{"formula": "gas-phase reaction SiH2I2 + HCl → SiH2ClI + HI", "xc": "transition-state theory with Eckart tunneling on r2SCAN-D4//ωB97X-D3(BJ)", "remark": "the same calculation in ωB97M-V missed its lab check on rates", "log10 of the rate constant in cm³ molecule⁻¹ s⁻¹ (100 °C, high-pressure limit)": -31.1, "log10 of the rate constant in cm³ molecule⁻¹ s⁻¹ (200 °C, high-pressure limit)": -27.2, "log10 of the rate constant in cm³ molecule⁻¹ s⁻¹ (300 °C, high-pressure limit)": -24.6, "log10 of the rate constant in cm³ molecule⁻¹ s⁻¹ (400 °C, high-pressure limit)": -22.8}
{"formula": "gas-phase reaction Ru(C2H5)Cp(CO)2 + Si(NH2)4 → Ru(NH2)Cp(CO)2 + Si(NH2)3(CH2CH3)", "case": "second reactant: a molecular model of an amino group; surface modeled: silicon nitride", "xc": "transition-state theory with Eckart tunneling on PBE0-D3(BJ)//ωB97X-D3(BJ)", "remark": "not checked against measurements; another of the model's groups binds in the highest saddle, which may lie too low; part of the path wasn't followed, so the barrier may be higher", "log10 of the rate constant in cm³ molecule⁻¹ s⁻¹ (100 °C, high-pressure limit)": -46.6, "log10 of the rate constant in cm³ molecule⁻¹ s⁻¹ (200 °C, high-pressure limit)": -40.4, "log10 of the rate constant in cm³ molecule⁻¹ s⁻¹ (300 °C, high-pressure limit)": -36.3, "log10 of the rate constant in cm³ molecule⁻¹ s⁻¹ (400 °C, high-pressure limit)": -33.5}
{"formula": "Rh(CH2CHCH2)(CO)2 + AlH3 → RhH(CO)2 + AlH2(CH2CHCH2) (gas-phase ligand exchange)", "xc": "transition-state theory with Eckart tunneling on PW6B95-D3(BJ)//ωB97X-D3(BJ)", "remark": "not checked against measurements; in ωB97M-V at 300 °C it's limited by the products' separation, so only an upper bound; overstated, as the saddle lies below the reactants", "log10 of the rate constant in cm³ molecule⁻¹ s⁻¹ (100 °C, high-pressure limit)": -18.8, "log10 of the rate constant in cm³ molecule⁻¹ s⁻¹ (200 °C, high-pressure limit)": -16.2, "log10 of the rate constant in cm³ molecule⁻¹ s⁻¹ (300 °C, high-pressure limit)": -14.5, "log10 of the rate constant in cm³ molecule⁻¹ s⁻¹ (400 °C, high-pressure limit)": -13.3}
{"formula": "gas-phase addition reaction of WOF4 with N2H4 giving W(NH2NH)(OH)F4", "xc": "transition-state theory with Eckart tunneling on CCSD(T)//ωB97X-D3(BJ)", "remark": "not checked against measurements; may be far slower at low pressure; its basis overbinds saddles with such heavy atoms, so the barrier is probably too low", "log10 of the rate constant in cm³ molecule⁻¹ s⁻¹ (100 °C, high-pressure limit)": -21.3, "log10 of the rate constant in cm³ molecule⁻¹ s⁻¹ (200 °C, high-pressure limit)": -20.1, "log10 of the rate constant in cm³ molecule⁻¹ s⁻¹ (300 °C, high-pressure limit)": -19.2, "log10 of the rate constant in cm³ molecule⁻¹ s⁻¹ (400 °C, high-pressure limit)": -18.6}
{"formula": "the gas-phase abstraction SiH2I2 + SiH3 → SiH2I + SiH3I", "xc": "transition-state theory with Eckart tunneling on ωB97M-V//ωB97X-D3(BJ)", "log10 of the rate constant in cm³ molecule⁻¹ s⁻¹ (100 °C, high-pressure limit)": -17.4, "log10 of the rate constant in cm³ molecule⁻¹ s⁻¹ (200 °C, high-pressure limit)": -16.6, "log10 of the rate constant in cm³ molecule⁻¹ s⁻¹ (300 °C, high-pressure limit)": -16.0, "log10 of the rate constant in cm³ molecule⁻¹ s⁻¹ (400 °C, high-pressure limit)": -15.6}
{"formula": "gas-phase reaction MoOF4 + SiH3OH → MoO(OSiH3)F3 + HF", "case": "second reactant: a molecular model of a lone silanol, in its smallest model; surface modeled: silica", "xc": "transition-state theory with Eckart tunneling on PW6B95-D3(BJ)//ωB97X-D3(BJ)", "remark": "not checked against measurements", "log10 of the rate constant in cm³ molecule⁻¹ s⁻¹ (100 °C, high-pressure limit)": -16.7, "log10 of the rate constant in cm³ molecule⁻¹ s⁻¹ (200 °C, high-pressure limit)": -16.2, "log10 of the rate constant in cm³ molecule⁻¹ s⁻¹ (300 °C, high-pressure limit)": -15.9, "log10 of the rate constant in cm³ molecule⁻¹ s⁻¹ (400 °C, high-pressure limit)": -15.6}
{"formula": "homogeneous gas reaction in which Pt(CH2CHCH2)2 oxidatively adds NH3 to afford PtH(CH2CHCH2)2(NH2)", "xc": "transition-state theory with Eckart tunneling on PBE0-D3(BJ)//ωB97X-D3(BJ)", "remark": "the same calculation in ωB97M-V missed its lab check on rates; may be far slower at low pressure", "log10 of the rate constant in cm³ molecule⁻¹ s⁻¹ (100 °C, high-pressure limit)": -37.1, "log10 of the rate constant in cm³ molecule⁻¹ s⁻¹ (200 °C, high-pressure limit)": -31.9, "log10 of the rate constant in cm³ molecule⁻¹ s⁻¹ (300 °C, high-pressure limit)": -28.5, "log10 of the rate constant in cm³ molecule⁻¹ s⁻¹ (400 °C, high-pressure limit)": -26.1}
{"formula": "gas-phase addition reaction of WO2Cl2 with CH3OH giving WO(CH3O)(OH)Cl2", "xc": "transition-state theory with Eckart tunneling on ωB97M-V//ωB97X-D3(BJ)", "remark": "not checked against measurements; may be far slower at low pressure", "log10 of the rate constant in cm³ molecule⁻¹ s⁻¹ (100 °C, high-pressure limit)": -19.5, "log10 of the rate constant in cm³ molecule⁻¹ s⁻¹ (200 °C, high-pressure limit)": -18.5, "log10 of the rate constant in cm³ molecule⁻¹ s⁻¹ (300 °C, high-pressure limit)": -17.8, "log10 of the rate constant in cm³ molecule⁻¹ s⁻¹ (400 °C, high-pressure limit)": -17.3}